1. GeTaW(10-10) surface (P-62m, hexagonal), 6.1 Å thick: HSE06 E_vac − E_F 4.72 eV
2. Al4Pd5Ta(110) surface (P4/mmm, tetragonal), 4.2 Å thick: PBEsol E_vac − E_F 4.62 eV
3. Ir4Nb5Pd(101) surface (P4/mmm, tetragonal), 5.6 Å thick: PBEsol E_vac − E_F 4.33 eV
4. In2OSc6(111) surface (Fm-3m, cubic), 5.1 Å thick: r²SCAN+D3(BJ) E_vac − E_F 3.98 eV
5. Au3Cu, thin film exposing the (0001) face, ~12 Å thick ({0001} of the parent hexagonal lattice), outermost Au replaced by Ag: PBEsol E_vac − E_F 4.89 eV
6. GeMn2Ta(110) surface (Fm-3m, cubic), 4.2 Å thick: r2SCAN E_vac − E_F 4.35 eV
7. HfPd4Zn5(110) surface (P4/mmm, tetragonal), 4.4 Å thick: PBEsol E_vac − E_F 4.54 eV
8. scandium monoselenide (ScSe) (P-6m2, hexagonal), (11-20) face, 5.4 Å thick: PBEsol E_vac − E_F 3.32 eV
9. Mg2Sc3Pd4, (0001) film, about 9 Å thick (on the ordered crystal's own axes): PBEsol E_vac − E_F 2.81 eV
10. Al6NbTi5(001) surface (Immm, orthorhombic), 11.9 Å thick: HSEsol E_vac − E_F 4.11 eV
11. As4CaCu8(101) surface (I4/m, tetragonal), 7.1 Å thick: HSE06 E_vac − E_F 4.88 eV
12. SiTeV (P4/nmm, tetragonal), two-dimensional crystal, 1-layer: r²SCAN+D3(BJ) E_vac − E_F 4.54 eV
13. Al2Mo3Ti3(10-10) surface (R32, rhombohedral), 10.2 Å thick: HISS E_vac − E_F 3.93 eV
14. InAu2SnBi (C2/m), (010) surface, 8.9 Å film: SOGGA E_vac − E_F 4.22 eV
15. Au2ZnAl2 (Pmmn), (010) surface, 8.7 Å film: HISS+SOC E_vac − E_F 4.53 eV
16. CaLa2Mg5(100) surface (I4/mmm, tetragonal), 9.9 Å thick: PBEsol (remark: doubtful: the cells may differ in a second way, such as a distortion that only some of them made, so their differences needn't come from the stated change) E_vac − E_F 3.25 eV